Simulation summary

| Compound | System | Method | Remark | Minimum segregation energy over all sites, relative to a substitutional site in bulk Mo (negative if bound) [eV] |
|---|---|---|---|---|
| Pd at the Σ3 (110) twist grain boundary in bcc Mo | one solute atom per 0.84 nm² | DFT-r2SCAN | this method missed its lab check | -0.47 |